DFT results

GeC7 (P-43m) (+0.5% biaxial strain in the (001) plane) was studied in r2SCAN, where its orientationally averaged effective hole mass (harmonic average) equals 0.328 m_e, its E_strained − E_unstrained equals 0.884 meV/atom and its average in-plane normal stress (+ tensile, − compressive) equals 3.942 GPa.
orthorhombic Lu2 Nb1 O8 Ta1 (Immm) (-1.2% axial strain in the [001] direction) was studied in PBEsol, where its orientationally averaged effective hole mass (harmonic average) equals 1.435 m_e, its E_strained − E_unstrained equals 1.958 meV/atom and its longitudinal stress in uniaxial tension (+) or compression (−) equals -3.889 GPa.
Within PBE, CdZn2Al2O6 (R3m) is found to have an orientationally averaged effective hole mass (harmonic average) of 1.278 m_e.
Within rVV10, hexagonal Br2 P1 Pb1 Sc1 (P6̄m2) is found to have an orientationally averaged effective hole mass (harmonic average) of 0.935 m_e.